Task: estimate the harmonic transition-state theory on RPBE//rev-vdW-DF2 result for CH3CH(CH3)CH2CH(CH3)CH3(ads) → CH3CH(CH3)CH2C(CH3)CH3(ads) + H(ads) on the Ru(10-11) surface.
Answer: log10 of the site-normalized backward rate constant in s⁻¹ at unit coverages, 300 °C 7.7 and log10 of the reactive sticking probability at 300 °C -16.2

Q: What does PBEsol on rescaled r²SCAN geometries give for an excess fluorine atom in a-Ti42Si8N50 (single-cell value, strongest binding site, Ti neighbor distances 2.03/2.10/2.36 Å, w/o ZPE) (remark: not checked against measurements; a most stable site has a host atom moved to another place, and a lower one may have been missed; a learned potential made the glass)?
A: The E_sol (most stable site, per atom, vs. F2 gas) is -4.64 eV.

Task: estimate the r²SCAN+rVV10 result for monoclinic (P21/c) Hf0.5Zr0.5O2 with Ba on 3.12% of the cation sites and compensating vacancies on 1.56% of the O sites (clamped to the polar phase's (001) plane at +1% biaxial strain, in its own lowest orientation, one quasi-random Zr16Hf15BaO63 cell).
Answer: effective number of nearest neighbors of O 3.4 and average first-shell bond length of O 2.141 angstrom

Q: What does r²SCAN molecular dynamics give for the recoil ejection of H from the surface of H-Si(110) with one Si-H bond on each topmost Si atom (outermost H coordinated to 1 Si of the surface, kicked straight out along the normal, lateral cell area 1.25 nm², 0 K) (remark: not checked against measurements)?
A: The estimated residual outward kinetic energy of H after escape, for a recoil energy of 3.803 eV is 0.12 eV and the estimated residual outward kinetic energy of H after escape, for a recoil energy of 5.187 eV is 1.57 eV.

Task: estimate the rev-vdW-DF2 result for CF3(ads) → CF2(ads) + F(ads) on the Rh(111) surface (remark: not checked against measurements).
Answer: ΔrE for separately adsorbed species -0.09 eV

Q: What does LAK on r²SCAN geometries give for an O atom (bonded to 2 In and 1 Ga; 2.79 Å from the defect) at an O vacancy holding two H (charge +2; as one H on metal and a hydroxyl; the missing O was bonded to 1 In, 1 Ga and 2 Zn; nearest metals Ga at 1.7 Å, Zn at 2.1 Å, Zn at 2.3 Å, In at 2.8 Å and Ga at 3.5 Å) in non-crystalline In–Ga–Zn oxide with [In]:[Ga]:[Zn] = 1:3:2 (remark: such values missed their lab check; a learned potential made the glass)?
A: The C_Q(¹⁷O) is 4.91 MHz.

Task: estimate the PW6B95-D3(BJ)//ωB97X-D3(BJ) result for the vapor-phase oxidative addition (OA) step Ru(CH2CHCHCH2)(CO)2 + Si2H6 → Ru(CH2CHCHCH2)(SiH3)2(CO)2 (remark: the same calculation in ωB97M-V missed its lab check on activation energies).
Answer: activation enthalpy at 298 K relative to the separated reactants on the singlet surface -26.7 kJ mol⁻¹

Task: estimate the ωB97X-D3(BJ) result for the gas-phase protolysis Mo(N(CH3)2)4 + HCl → Mo(N(CH3)2)3Cl + HN(CH3)2.
Answer: entropy of the singlet transition state relative to the separated reactants at 298 K and 1 bar -102.2 J/(mol K) and vibrational zero-point component of Δ‡H on the singlet PES referenced to the separated reactants 1.4 kJ mol⁻¹

Task: estimate the PBEsol result for the B interstitial in monoclinic hafnia (in the most stable geometry along its diffusion pathway) (remark: a rival form or path lies close; not checked against measurements).
Answer: minimum eigenvalue of the elastic dipole tensor P(q = +3), electron chemical potential at the VBM (positive for a defect that expands the host) -4.5 eV, elastic dipole tensor, middle principal component, q = +3, EF at VBM, positive if the defect expands the lattice 11.8 eV and highest elastic dipole principal value for the defect with charge +3, Fermi level at the top of the valence band (expansion positive) 17.1 eV

Q: What does BEEF-vdW on rev-vdW-DF2 geometries give for an ordered monolayer of the phosphonic acid C6H7O3P (R-PO(OH)2 → RPO3* + H2, R = phenyl) on pristine Mo(110) (packing density 4.09 molecules/nm², 2 per supercell) (remark: not checked against measurements)?
A: The SAM formation energy per molecule vs the unfunctionalized surface and gas-phase precursor (negative if exothermic) is -3.17 eV and the work function of the surface without the monolayer is 4.80 eV.

Task: estimate the HSE06 result for Si-doped polar orthorhombic ZrO2 (Pca2₁) with Si on 6.25% of cation sites (fully relaxed, one Zr30Si2O64 special quasirandom structure (SQS), single-domain, x_1 along the long axis and x_3 along P, with P referenced to fluorite) (remark: not checked against measurements; the polar phase is strongly distorted).
Answer: piezoelectric coefficient e33 -1.73 C/m2, piezoelectric coefficient e31 -2.32 C/m2, piezoelectric coefficient e32 -1.71 C/m2, piezoelectric coefficient e15 -0.44 C/m2 and piezoelectric coefficient e24 0.59 C/m2

Task: estimate the scalar-relativistic r²SCAN result for an isolated He⁰–B⁰ atom pair (lowest unrestricted SCF solution located).
Answer: N↑ − N↓ at 0.05 Å separation 3, N↑ − N↓ at 0.07 Å separation 3, N↑ − N↓ at 0.1 Å separation 3, N↑ − N↓ at 0.125 Å separation 1, N↑ − N↓ at 0.15 Å separation 1 and N↑ − N↓ at 0.2 Å separation 1

Task: estimate the LAK on r²SCAN geometries result for an In atom (neighbours O at 2.09, 2.13, 2.14, 2.16 and 2.22 Å; nearest metal Zn at 2.96 Å; 4.01 Å from the defect) at interstitial H (charge 0; as H on metal; nearest metals Zn at 1.7 Å, Zn at 2.0 Å, Zn at 2.2 Å, Zn at 2.7 Å and Zn at 2.8 Å) in amorphous In-Zn oxide (In:Zn = 1:3) (remark: a learned potential made the glass; the structure isn't a minimum in HSE06; the isotropic part lacks core polarization; this form is never the stable one in HSE06).
Answer: ¹¹⁵In isotropic hyperfine coupling constant -43.7 MHz, ¹¹⁵In hyperfine coupling tensor principal component (smallest in magnitude) -40.2 MHz, principal hyperfine parameter Aii of ¹¹⁵In (second largest in magnitude) -45.4 MHz and largest-magnitude principal value of the ¹¹⁵In hyperfine tensor -45.5 MHz

Task: estimate the HSE06 ΔSCF on r²SCAN+rVV10 geometries result for a Cl atom (in Cl3HHfLaO2; bonded to Hf; one of 2 alike) of the adsorbed product of the step La-O-H* + HfCl4 → La-O-HfCl3* + HCl (earlier: LaCp3 binds at O-H and loses Cp as CpH, then H2O replaces the grafted group's Cp with OH, releasing CpH (twice)) on (101)-oriented α-cristobalite SiO2 with a single-silanol surface concentration of 4.9 × 10¹⁴ cm⁻² (coverage = 0.61/nm2) (remark: its lab check passed, but had no case like this; the product may have lower forms).
Answer: Cl 2p3/2 core-level binding energy (CLBE, from the surface's pre-adsorption vacuum level, aligned to one measured peak) 204.57 eV

Q: What does LAK on r²SCAN geometries give for an O atom (neighbours Zn at 1.92 Å (which has 3 O), Zn at 1.98 Å (4 O), Zn at 2.02 Å (4 O), In at 2.20 Å (6 O); 3.52 Å from the defect) at an O vacancy (charge +1; the missing O was bonded to 4 Zn; nearest metals Zn at 2.0 Å, Zn at 2.1 Å, Zn at 2.2 Å, Zn at 3.2 Å and Zn at 3.3 Å) in amorphous In-Ga-Zn oxide (In:Ga:Zn = 1:1:4) (remark: not checked against measurements; a learned potential made the glass; this form is never the stable one in HSE06)?
A: The A_iso(¹⁷O) is -23.9 MHz, the ¹⁷O hyperfine principal value (smallest in magnitude) is -18.3 MHz, the ¹⁷O hyperfine coupling Ayy (intermediate-magnitude principal value) is -18.4 MHz and the ¹⁷O HFC tensor principal value of greatest magnitude is -35.0 MHz.

Q: What does r²SCAN + Boltzmann transport give for Al-terminated CsCl-type NiAl(100) with 3.8 Cl atoms per nm², deposited at random and annealed (mean of 2 samples, 131 Å² surface cell) (remark: this method missed its lab check on pure metals)?
A: The non-specularity 1 − p of electron scattering (0 if specular) is 0.291 and the thickness-normalized surface resistivity contribution, Δρ·t per surface, thick film is 3.31 μΩ cm nm.

Q: What does r2SCAN give for Ti on Si's site paired with one Si vacancy in Ti5Si3 in P63/mcm (remark: this method missed its lab check on diffusion in compounds; uses lower magnetic states in which it wasn't relaxed)?
A: The effective formation energy at 300 °C and exact stoichiometry is 3.45 eV.

Q: What does harmonic transition-state theory on r²SCAN+rVV10//rev-vdW-DF2 give for the elementary step CH2OH* + * → CH2* + OH* on tetragonal WSi2(112) with Si termination (remark: the same calculation in rev-vdW-DF2 missed its lab check on barriers; the surface itself rearranges)?
A: The log10 of the site-normalized backward rate constant in s⁻¹ at unit coverages, 300 °C is -9.7.

Task: estimate the scalar-relativistic CCSD(T) result for an isolated pair of neutral Kr and Re atoms (lowest electronic state found, head-on collision, by centre-of-mass energy) (remark: not checked against measurements).
Answer: distance of closest approach at 300 eV 0.937 angstrom and distance of closest approach at 1000 eV 0.689 angstrom

Q: What does r2SCAN give for an O atom (bonded to 2 Ga and 1 Zn; 3.12 Å from the defect) at an O vacancy (charge 0; the missing O was bonded to 3 In and 1 Zn; nearest metals Zn at 1.7 Å, In at 1.8 Å, In at 2.6 Å, In at 3.1 Å and In at 3.3 Å) in non-crystalline InGaZnO4 formed by cooling at 3 kelvin per picosecond (remark: such values missed their lab check; a learned potential made the glass)?
A: The C_Q(¹⁷O) is 2.98 MHz and the EFG tensor asymmetry is 0.49.

Q: What does r2SCAN give for an O atom (of a hydroxyl; neighbours Ga at 1.94 Å (which has 5 O), In at 2.18 Å (5 O); H at 0.965 Å; 0.96 Å from the defect) at interstitial H (charge -1; as a hydroxyl; nearest metals Ga at 2.4 Å, Ga at 2.7 Å, In at 2.7 Å, Ga at 2.9 Å and Ga at 3.6 Å) in amorphous In-Ga-O with In:Ga = 1:5 (remark: such values missed their lab check; a learned potential made the glass; metals trap two of the electrons, and in HSE06 such forms are almost never as stable as charge +1; includes a lasting rearrangement of the glass)?
A: The C_Q(¹⁷O) is -6.84 MHz and the EFG tensor asymmetry is 0.87.

Task: estimate the ωB97M-V/SMD//B3LYP-D4 result for the wet-etch step in which aqueous OH⁻ breaks the Al-N bond of the AlN cluster model Al(OH)2(H2O)-NHAl(OH)2(H2O) (3 extra explicit H2O, [etchant] = 1 M, hydrolysis pathway) (remark: this method missed its lab check; the change with temperature is unreliable; the metal has fewer neighbors than in many solids, so may react far more easily than its film; the metal may hold too few waters; ωB97M-V's barriers on metals are below measured ones; forms with a further bridge, which can be much lower, were left out).
Answer: Gibbs free energy of activation ΔG‡ at 80 °C for the greatest climb from the reactants or any previously reached minimum 50.2 kJ mol⁻¹ and common logarithm of the transition-state theory (TST) rate per bond per second in 1 molar etchant at 80 °C 5.4

Q: What does scalar-relativistic ωB97M-V give for an isolated He⁰–Te⁰ atom pair (lowest-energy electronic solution found, classical scattering integral over the repulsive part of the pair potential, energy as ECM) (remark: not checked against measurements)?
A: The σm at 100 eV is 1.82 Å², the σm at 300 eV is 0.918 Å², the σm at 1000 eV is 0.369 Å² and the σm at 3000 eV is 0.138 Å².

Task: estimate the PBEsol result for adsorbed atomic N on the (100) surface of Cu in Fm-3m (unreconstructed, with the step along [011], on the vicinal (9 -1 1) surface with terraces 11.4 Å wide, one N per 7.6 Å of step, with N at the step, bonded to 2 Cu of the step's edge and 2 Cu of the terrace) (remark: converged only to about 0.04 eV).
Answer: ΔΦ relative to the clean surface 0.19 eV